DFT results

formula; space group; system; method; result
rhombohedral Hf1 P2 S6; No. 146; -; r2SCAN+rVV10 and r2SCAN; C15 2.5 GPa
rhombohedral Se2 Sm1 Tl1; No. 166; at a temperature of 300 K; r2SCAN+rVV10; "wavenumber below which modes carry 50% of the heat in a polycrystal with 100 nm grains 57 cm^-1; wavenumber below which modes carry 90% of the heat in a polycrystal with 100 nm grains 147 cm^-1"